Computed values

compound, space group, system, functional, remark, formation energy E_f [eV]
GePt4Si, C2/m, "neutral antisite platinum on the germanium sublattice, 24-atom host supercell, chemical potentials taken from the elemental phases", PBE, doubtful: it includes the strain energy of another functional's geometry, 2.38